Simulation summary

1. α-quartz germania [P3_121, No. 152], vacancy–H complex (V_Ge–H_i), in the q = -1 charge state: DFT (r2SCAN) (remark: such values missed their lab check) initial-state Ge 2p core-level binding energy shift relative to the pristine crystal for an atom 3.2 Å from the defect center (higher value of 2 inequivalent site types at that distance) -0.19 eV, initial-state O 1s core-level shift (CLS, binding-energy scale) from the perfect lattice for one atom in the shell 3.2 Å from the defect center, ranked 3rd of the shell's 3 site classes by decreasing value -0.98 eV, O 1s BE shift vs. defect-free bulk in the initial-state approximation (single atom 3.2 Å from the defect centre, 2nd highest in value of 3 environments at this distance) -0.59 eV, oxygen 1s initial-state core-level shift (CLS) in binding energy with respect to the pristine crystal, for the one atom with the highest value among 3 inequivalent types 3.2 Å from the center of the defect -0.49 eV, O 1s EB(defective) − EB(pristine) in the initial-state picture for an atom 3.3 Å from the defect centre -0.57 eV, Ge 2p EB(defective) − EB(pristine) in the initial-state picture for an atom 3.4 Å from the defect centre -1.03 eV
2. diamond-cubic germanium, F–O complex (F_i–O_i), experimental lattice constants, q = -1: DFT (r2SCAN) (remark: such values missed their lab check; one k-point can split like atoms by about 0.3 eV) initial-state EB(defective) − EB(pristine) for Ge 2p, averaged over 2 atoms 3.7 Å from the defect center -0.24 eV, initial-state EB(defective) − EB(pristine) for Ge 2p, averaged over 2 atoms 3.8 Å from the defect center -0.23 eV, Ge 2p EB(defective) − EB(pristine) in the initial-state picture for an atom 4.5 Å from the defect centre -0.21 eV, Ge 2p EB(defective) − EB(pristine) in the initial-state picture for an atom 4.6 Å from the defect centre -0.17 eV, Ge 2p EB(defective) − EB(pristine) in the initial-state picture for an atom 5.3 Å from the defect centre -0.36 eV
3. zinc-blende Si0.5Ge0.5 [F-43m, No. 216], Zr atom occupying a Si lattice site (Zr_Si), 0 charge state in the ordered alloy: DFT (r2SCAN) (remark: such values missed their lab check; one k-point can split like atoms by about 0.3 eV) initial-state EB(defective) − EB(pristine) for Ge 2p, averaged over 3 atoms 2.6 Å from the defect center -0.58 eV, Ge 2p EB(defective) − EB(pristine) in the initial-state picture for an atom 2.9 Å from the defect centre -0.17 eV, initial-state EB(defective) − EB(pristine) for Si 2p, averaged over 3 atoms 3.2 Å from the defect center 0.12 eV, initial-state EB(defective) − EB(pristine) for Ge 2p, averaged over 3 atoms 3.8 Å from the defect center 0.17 eV, initial-state EB(defective) − EB(pristine) for Si 2p, averaged over 5 atoms 4.2 Å from the defect center -0.02 eV, Ge 2p EB(defective) − EB(pristine) in the initial-state picture for an atom 5.5 Å from the defect centre 0.13 eV